DFT results

| Compound | Space group | Case | Functional | Remark | Result |
|---|---|---|---|---|---|
| monoclinic FePt$_2$Ni$_8$ | C2/m | - | PBEsol | - | density of states N(E) averaged over approximately E$_F$ ± 0.4 eV 1.229 states/eV per atom; spin polarisation near the Fermi level -47.24 %; maximum site-projected spin moment 2.859 Bohr magnetons |
| tetragonal Ca$_3$Cu$_2$O$_4$Cl$_2$ | I4/mmm | (100) biaxial strain, ε$_∥$ = +2%, ε$_⊥$ = 0 | rev-vdW-DF2 | - | density of states N(E) averaged over approximately E$_F$ ± 0.4 eV 0.149 states/eV per atom |
| orthorhombic SnAl$_2$GeP$_4$ | Fmm2 | - | r2SCAN | - | density of states N(E) averaged over approximately E$_F$ ± 0.4 eV 0.163 states/eV per atom |
| rhombohedral AgBiTe$_2$ (silver bismuth telluride) | R$\bar{3}$m | initial space group R$\bar{3}$m | LDA | - | density of states N(E) averaged over approximately E$_F$ ± 0.4 eV 0.257 states/eV per atom |
| cubic Fe$_{13}$Ge$_3$ | Pm$\bar{3}$m | -0.75% uniaxial deformation along [110] | HSEsol | - | density of states N(E) averaged over approximately E$_F$ ± 0.4 eV 0.345 states/eV per atom; spin polarisation near the Fermi level -32.68 %; maximum site-projected spin moment 3.081 Bohr magnetons |
| orthorhombic Sc$_4$SiPS$_2$ | F222 | - | optB88-vdW | - | density of states N(E) averaged over approximately E$_F$ ± 0.4 eV 0.265 states/eV per atom |
| trigonal Nb$_3$MoCu$_2$Al$_6$ | P3m1 | +1.5% shear deformation between [11$\bar{2}$0] and [0001] | r2SCAN | - | density of states N(E) averaged over approximately E$_F$ ± 0.4 eV 0.309 states/eV per atom; energy relative to the unstrained structure 1.222 meV per atom; shear stress 1.754 GPa |
| 4Hc-tantalum diselenide | - | +1% isotropic strain within the (0001) plane | r2SCAN | - | density of states N(E) averaged over approximately E$_F$ ± 0.4 eV 0.647 states/eV per atom |
| triclinic Pt$_7$Co$_4$ | P$\bar{1}$ | - | r2SCAN | doubtful: the average over energy may be far from the value at the Fermi level itself, and can even change the other way | density of states N(E) averaged over approximately E$_F$ ± 0.4 eV 0.824 states/eV per atom |
| Zr2TiCo2Si3 | Cmc21 | +2% biaxial strain in the (001) plane | r2SCAN | - | density of states N(E) averaged over approximately E$_F$ ± 0.4 eV 0.749 states/eV per atom; energy relative to the unstrained structure 12.70 meV per atom; direction-averaged in-plane stress σ$_{ip}$ (positive for tension) 6.635 GPa |
| monoclinic ReMo$_2$PtTe$_8$ | P2/m | - | LDA (VWN) | - | density of states N(E) averaged over approximately E$_F$ ± 0.4 eV 0.839 states/eV per atom |
| Ti3VC2P2 | P-3m1 | +1.2% uniaxial strain along [0001] | r2SCAN+D3(BJ) | - | density of states N(E) averaged over approximately E$_F$ ± 0.4 eV 0.427 states/eV per atom; energy relative to the unstrained structure 1.778 meV per atom; uniaxial tensile stress (negative in compression) 3.721 GPa |